Computed values

diamond cubic elemental silicon (Fd-3m), point defect Ag_Si, charge 0, spin 1/2, about Cs symmetry, nucleus: Si with 4 Si at 2.35 to 2.36 Å, 3.78 Å from the atom with the most spin, mean of 4 alike by hybrid DFT (HSE06) (remark: not the lowest state that a search found; not HSE06's ground state; may be spin-contaminated; sensitive to the k-mesh) → net spin on the atom (in its Voronoi cell) 0.033 electrons, net s spin on the atom (in its PAW sphere) 0.003 electrons, net p spin on the atom (in its PAW sphere) 0.013 electrons, net d spin on the atom (in its PAW sphere) 0.001 electrons